Calculated properties

orthorhombic Nb$_2$W [Fmmm, no. 69], (001) facet, 20.6 Å film by PBEsol => average DOS within approximately ±0.2 eV of the Fermi level 0.891 states/eV per atom
trigonal PdNiAgIn$_2$ [P3m1, no. 156], (11$\bar{2}$0) facet, 8.7 Å film by PBEsol (remark: doubtful) => average DOS within approximately ±0.2 eV of the Fermi level 0.576 states/eV per atom
orthorhombic Si$_5$C [Imm2, no. 44], (100) facet, 5.3 Å film by WC => average DOS within approximately ±0.2 eV of the Fermi level 0.548 states/eV per atom
2H-NbS$_2$, sheet, 2 layers by vdW-DF-C09 => average DOS within approximately ±0.2 eV of the Fermi level 0.857 states/eV per atom
cubic W [Pm$\bar{3}$n, no. 223], (111) facet, 8.4 Å film by r2SCAN => average DOS within approximately ±0.2 eV of the Fermi level 0.823 states/eV per atom
LiAl$_3$, (100) film, about 10 Å thick by PW91 => average DOS within approximately ±0.2 eV of the Fermi level 0.395 states/eV per atom
orthorhombic TiVO$_4$ [Cmmm, no. 65], (100) facet, 13.0 Å film by PBE => average DOS within approximately ±0.2 eV of the Fermi level 0.270 states/eV per atom, spin polarisation of the electronic states near the Fermi level 99.43 %, largest local spin magnetic moment μ$_{spin}$ 0.960 μ_B
orthorhombic Ba$_2$InBi [Amm2, no. 38], (110) facet, 3.6 Å film by PBE => average DOS within approximately ±0.2 eV of the Fermi level 0.842 states/eV per atom
HfSe [P-6m2] by LDA => average DOS within approximately ±0.2 eV of the Fermi level 0.099 states/eV per atom
TiSnSe4 [P2/m] by PBEsol => average DOS within approximately ±0.2 eV of the Fermi level 0.298 states/eV per atom
CoP, (100) film, about 8 Å thick by PBEsol => average DOS within approximately ±0.2 eV of the Fermi level 0.649 states/eV per atom
hexagonal ordered Zr$_{0.5}$Ti$_{0.5}$N [P$\bar{6}$m2, no. 187] by PBEsol => average DOS within approximately ±0.2 eV of the Fermi level 0.274 states/eV per atom
CoB4 [Pnnm] by PBE => average DOS within approximately ±0.2 eV of the Fermi level 0.438 states/eV per atom
trigonal HfTa$_2$C$_3$ [P$\bar{3}$m1, no. 164], (10$\bar{1}$0) facet, 8.3 Å film by PBEsol => average DOS within approximately ±0.2 eV of the Fermi level 0.350 states/eV per atom
cubic Ta$_2$MoCo [Fm$\bar{3}$m, no. 225] by PBE => average DOS within approximately ±0.2 eV of the Fermi level 0.736 states/eV per atom, spin polarisation of the electronic states near the Fermi level 41.57 %, largest local spin magnetic moment μ$_{spin}$ 0.856 μ_B
rock-salt InN [Fm$\bar{3}$m, no. 225] by PBEsol => average DOS within approximately ±0.2 eV of the Fermi level 0.018 states/eV per atom